Crystal; Space group; Case; experimental value; Theory; Remark; Formation energy [eV per atom]
caesium platinide; Fm-3m, no. 225; -; -; MACE-MPA-0+D3(BJ) (machine-learned potential); -; 0.1
TiVW2N2; Imm2, no. 44; -; -; vdW-DF; -; -0.8
Mg2Cu6C; Fm-3m, no. 225; -; -; DFT-r2SCAN; -; 0.2
Pd5Sn; C2/m; -; -; optB86b-vdW; doubtful: it includes the strain energy of another functional's geometry; -0.4
Cs3ClI2; P-3m1, no. 164; -; -; r2SCAN+D4; -; -2.0
discandium trisulfide; P-3m1, no. 164; -; Sc2S3 (Fddd): formation enthalpy -1171.5 kJ/mol (298 K); RPA@r2SCAN; -; -2.2
LaTaNbPt2; I-4m2; -; -; SCAN; doubtful: it includes the strain energy of another functional's geometry; -0.7
CaB2C2; I4/mcm, no. 140; -; -; DFT (LDA); -; -0.4
Ga3InN3As; P3m1, no. 156; -; -; MACE-MPA-0 (machine-learned potential); -; -0.2
PtPbSeTe; Amm2, no. 38; -; -; TM; doubtful: it includes the strain energy of another functional's geometry; -0.1
Ta5Nb3Au2; Amm2, no. 38; -; -; BEEF-vdW; -; 0.0
MgZn5S6; P3m1, no. 156; -; -; DFT (LDA); -; -1.1
barium platinate; P6_3mc, no. 186; -; -; DFT-r2SCAN; -; -1.7
Zr2CSb; R-3m, no. 166; -; -; WC; doubtful: it includes the strain energy of another functional's geometry; -0.8
BaLaTe2; R-3m; -; -; DFT-HSE06; -; -1.9
Zr3Ag3Cu2; P-62m, no. 189; -; -; DFT-r2SCAN; -; 0.0
SrCaTe2; P4/mmm; -; -; r2SCAN-L; -; -1.9
Li6AsP; P-3m1, no. 164; 2 + 2 superlattice; -; DFT-r2SCAN; -; -0.8
Sc2MoN4; Fddd; -; -; MS-B86bl; -; -1.0
Hg2SSe; P-4m2, no. 115; -; -; PET-MAD-S 1.6 (machine-learned potential); -; -0.2
Sr2OS; R-3m, no. 166; -; -; MACE-MPA-0 (machine-learned potential); -; -2.4
CdSrMgMoO6; F-43m, no. 216; -; -; r2SCAN+D3(BJ); -; -2.4
ZnCd4SSeTe3; Cm, no. 8; -; -; DFT-r2SCAN; -; -0.6
RuPtP; F-43m; -; -; r2SCAN+SOC; -; -0.5
Ca3TaN3; Cmcm, no. 63; -; -; optB88-vdW; -; -1.3
ZnCd2O3; Cmc2_1, no. 36; -; -; DFT-PBEsol; -; -1.2
In2Al5Sb7; R3m; -; -; DFT-r2SCAN; -; -0.2
Pt2CuIn; P4/mmm, no. 123; -; -; DFT-PBEsol; -; -0.4
Ba2MnH7; Cm, no. 8; -; -; DFT-r2SCAN; -; -0.4
ZrZnCu; P-6m2, no. 187; -; -; DFT-PBEsol; -; -0.2
KTlH2F4; I422, no. 97; -; -; r2SCAN+SOC; -; -2.1
xenotime-type scandium orthoarsenate; -; -; -; LAK; doubtful: it includes the strain energy of another functional's geometry; -2.6